DFT results

α-cristobalite SiO2(101) with 4.9 single silanols per nm², band of the Si-O stretch of OH bonded to Si (mixed with the motion of the slab's own bonds; the lower in wavenumber of 2 such; one mode per cell) at the reacting site before the step O-HfCl3* + MeNH2 → O-HfCl2(NHMe)* + HCl (earlier: HfCl4 binds at O-H and loses Cl as HCl), 1.6 nm² cell by DFT-PBEsol (remark: not checked against measurements; rough, from few k-points) → in-plane infrared intensity Ix + Iy per cell 120 km/mol